First-principles data

Cl penetration TS at NiSi2(111) (Si-terminated), Cl at 2.0 at./nm², between its strongest binding sites on the surface and within 2.58 Å below it by rev-vdW-DF2 (remark: the saddle leads to a state with a displaced host atom) -> height of Cl relative to the top atomic plane of the clean surface -2.22 angstrom, shortest Cl–Ni distance 2.15 angstrom, shortest Cl–Si distance 2.15 angstrom, Cl Bader charge -0.82 e
Ru(0001) with one Ru atom 2.1 Å below the surface replaced by Cl by rev-vdW-DF2 -> height of Cl relative to the top atomic plane of the clean surface -1.39 angstrom, off-site relaxation distance of chlorine 0.67 angstrom, shortest Cl–Ru distance 2.26 angstrom, Cl Bader charge -0.39 e, largest host-lattice atomic displacement u_max 0.18 angstrom